1. tetragonal HgBeS2 (space group I-42d), nickel at the mercury position: r2SCAN with HSE06 band edges (remark: further charges may be stable) (+/0) thermodynamic transition level above the valence band edge 0.25 eV, donor ionization energy (+/0) 2.25 eV, acceptor ionization energy (0/-) 1.92 eV, (0/-) thermodynamic transition level below the conduction band edge 0.58 eV
2. Ag2BiSbSe4 (space group Imma), Se vacancy, site 8h at 0 0.0 0.25, in the growth that favours it most: r2SCAN with HSE06 band edges (remark: further charges may be stable) E_form at the VBM (q = +2) 0.65 eV, E_form at the VBM (q = +1) 1.10 eV, E_form at the VBM (q = 0) 0.92 eV
3. monoclinic ordered Hf0.5Zr0.5O2 (space group Pc), tantalum at the hafnium position paired with aluminum at the zirconium position, an ordered alloy: DFT-HSE06 (+/0) thermodynamic transition level above the valence band edge 0.89 eV, donor ionization energy (+/0) 4.69 eV, acceptor ionization energy (0/-) 4.91 eV, (0/-) thermodynamic transition level below the conduction band edge 0.67 eV, (-/2-) thermodynamic transition level above the valence band edge 5.16 eV, (-/2-) thermodynamic transition level below the conduction band edge 0.42 eV
4. (1 0 2) orthorhombic Zr3PdPt2In2Ga surface (space group Amm2), top layer 2 Pt, then 2 Zr: DFT-r2SCAN WF 4.17 eV
5. monoclinic CaIn2F8 (space group C2/m), zirconium at the indium position, in the growth that favours it most: r2SCAN with HSE06 band edges (remark: further charges may be stable) E_form at the VBM (q = +1) -5.03 eV, E_form at the VBM (q = 0) 0.47 eV, E_form at the VBM (q = -1) 7.78 eV
6. rhombohedral perovskite LaAlO3, fluorine at the oxygen position paired with calcium at the lanthanum position: DFT-HSE06 binding energy Eb (neutral pair from neutral constituents, positive means attraction) 5.36 eV
7. monoclinic NbS3 (space group P2_1/c): r2SCAN+rVV10 exfoliation energy normalised by in-plane area 20.9 meV/Å², exfoliation energy 44 meV per atom, monolayer ionization energy 5.12 eV, single-layer electron affinity 4.47 eV
8. diamond-cubic C, zinc interstitial migration, q = 0: RPA+ on r2SCAN's orbitals (remark: At the lowest form the closed shell isn't the lowest electronic state; In r2SCAN, at the lowest form, the triplet lies only -0.04 eV from the closed shell before it relaxes, and no path was calculated in it; r2SCAN's gap at that k-point is only 0.16 eV in one structure, and the RPA is unsure at small gaps) diffusion barrier along [1 0 -1] 1.72 eV